Ta3Ti3N4 in P4mm / PET-OMat-S (machine-learned potential) (remark: without LO-TO splitting) / highest optical phonon frequency at Γ 573 cm^-1
Al2 As3 In2 P1 in #115, -1% biaxial strain parallel to (110) / PET-MAD-S 1.6+D3(BJ) (machine-learned potential) (remark: without LO-TO splitting) / highest optical phonon frequency at Γ 383 cm^-1
L12 VRh3, [111] axis strained uniaxially by +1.5% / DFT-PBEsol / wavenumber of the lowest-lying optical phonon at the Brillouin zone centre (negative if imaginary) 104.2 cm^-1
Al3 As2 P1 in #156, +0.8% biaxial strain parallel to (0001) / DFT-HSE06 / calculated minimum vertical band gap 2.941 eV
Cd3 Mg1 S3 Se1 in #6 / DFT-r2SCAN / orientationally averaged electronic relative permittivity εr,∞ 5.136 / long-wavelength index of refraction (isotropic average) 2.266
As4 Ga3 In2 N1 in #160 / r2SCANh / calculated energy band gap 0.00 eV
S1 Se1 Ti2 in #74, keeping the Zr2SeS lattice / PET-OMat-S (machine-learned potential) (remark: without LO-TO splitting) / highest optical phonon frequency at Γ 298 cm^-1
Pd1 Pt2 Sn1 in #123 / DFT-PBEsol / room-temperature resistivity 30.3 μΩ cm